Computed values

HSEsol predicts that the (101) face of Ti-Cu compound Ti3Cu2 in I4/mmm (12.0 Å thin film) has a theoretical band gap of 0.00 eV.
PBEsol gives the (11-20) face of cesium potassium zinc arsenide CsKZn2As2 in P-3m1 (6.3 Å thin film) a theoretical band gap of 0.89 eV.
HSE06 gives the (10-10) face of barium rhodium antimonide BaRh2Sb in R-3m (3.9 Å thin film) a theoretical band gap of 0.00 eV.
PBEsol predicts that the (100) surface of TiIr2 in Cmmm (3.8 Å film) has a theoretical band gap of 0.00 eV.
r2SCAN+SOC predicts that half-Heusler MgPdSb has a theoretical band gap of 0.00 eV.
GW (G0W0@r2SCAN) predicts that BiO2S4Sb3 in Cm has a theoretical band gap of 1.35 eV.
HSE06 predicts that the (11-20) surface of SnGe8C in R3m (3.9 Å film) (remark: doubtful) has a theoretical band gap of 0.21 eV.
PBEsol gives the (11-20) face of nickel tin antimonide NiSnSb2 in P3m1 (8.2 Å thin film) a theoretical band gap of 0.00 eV.
rev-vdW-DF2 predicts that the (100) surface of Li3NbO4 in I4/mmm (10.2 Å film) has a theoretical band gap of 1.50 eV.
r2SCAN+rVV10 predicts that the (010) face of barium manganese fluoride (BaMnF4) in Cmc2_1 (22.6 Å thin film) (remark: not the ground state) has a theoretical band gap of 2.52 eV.
r2SCAN predicts that C2CsKN10O4 in P1 has a theoretical band gap of 3.13 eV.
PBEsol predicts that the (100) surface of ScCo4Sb2 in P42/mnm (7.3 Å film) has a theoretical band gap of 0.00 eV.
HSE06 gives thallium carbonate (Tl2CO3) in C2/m a theoretical band gap of 4.31 eV.
HSE06 gives Pb4SSe3(010) in C2/m (10.7 Å thin film) a theoretical band gap of 0.78 eV.
r2SCAN predicts that the (001) surface of AgZn4 in I4/mmm (9.6 Å film) has a theoretical band gap of 0.00 eV.
Experiment gives bulk Cs2AgBiCl6 (double perovskite, Fm-3m) a band gap of 2.77 eV. HSE06 predicts that the (100) surface of Cs2AgBiCl6 in I4/m (7.5 Å film) has a theoretical band gap of 3.66 eV.
HSE06 predicts that the hafnium zirconium titanium arsenide HfZrTi2As2 in I4mm has a theoretical band gap of 0.00 eV.
r2SCAN gives the (110) face of hafnium zirconium iridium nitride Hf2ZrIrN in Cmcm (9.3 Å thin film) a theoretical band gap of 0.00 eV.
r2SCAN predicts that the (010) face of Co-Ni compound Co4Ni in Immm (7.0 Å thin film) has a theoretical band gap of 0.00 eV.
PBEsol predicts that the (10-10) face of scandium iridium arsenide Sc6IrAs2 in P-62m (19.0 Å thin film) has a theoretical band gap of 0.00 eV.
HISS gives GeIn2Te(110) in I-42d (9.0 Å thin film) a theoretical band gap of 1.46 eV.
SCAN+rVV10 gives the (100) face of titanium vanadium tungsten nitride TiV2WN2 in Imm2 (5.9 Å thin film) a theoretical band gap of 0.00 eV.
LDA predicts that AsBa6Br4Cl2Sb in I4/mmm has a theoretical band gap of 0.79 eV.
HSE06 predicts that the (010) surface of RbKSe5 in Cm (12.6 Å film) has a theoretical band gap of 1.62 eV.